First-principles data

formula & space group & system & theory & remark & surface energy [J/m²] \\
\hline
ZnSc$_{2}$Ga$_{2}$O$_{7}$ (zinc scandium gallium oxide) & P6$_{3}$mc, no. 186 & (11$\bar{2}$1) face & r²SCAN & - & 1.42 \\
Ta$_{3}$B$_{2}$ (tantalum boride) & P4/mbm, no. 127 & (211) face & r²SCAN & - & 3.44 \\
OsPd$_{11}$Au$_{4}$Sn$_{16}$ intermetallic & C2/m, no. 12 & (11$\bar{1}$) face & r²SCAN & - & 0.94 \\
Ir$_{9}$HgSn$_{8}$Bi$_{2}$ intermetallic & P$\bar{3}$m1, no. 164 & (0001) face & r²SCAN & - & 0.20 \\
YSc$_{3}$O$_{6}$ (yttrium scandium oxide) & Ia$\bar{3}$, no. 206 & (111) face & r²SCAN & - & 1.07 \\
Ti$_{7}$WSnO (titanium tungsten tin oxide) & C222$_{1}$, no. 20 & (041) face & r²SCAN & - & 2.05 \\
Pt$_{5}$Si$_{3}$ (platinum silicide) & Pbam, no. 55 & (120) face & r²SCAN & perhaps lowered by a distortion & 1.25 \\
LiMn$_{2}$FeO$_{6}$ (lithium manganese iron oxide) & C2/m, no. 12 & (001) face, same facet, different termination & r²SCAN+U & may be polar & 0.72 \\
Pt$_{3}$Ga$_{2}$Si$_{4}$ (platinum gallium silicide) & Pmmn, no. 59 & (031) face & r²SCAN & - & 1.01 \\
LaNi$_{3}$Ge$_{3}$ (lanthanum nickel germanide) & C2/m, no. 12 & (001) face, without spin polarization & r²SCAN & - & 1.02 \\
BaNb$_{3}$O$_{6}$ (barium niobium oxide) & R32, no. 155 & (0001) face & r²SCAN & - & 0.96 \\
CaYGaSe$_{4}$ (calcium yttrium gallium selenide) & Pnma, no. 62 & (001) face & r²SCAN+rVV10 & - & 0.69 \\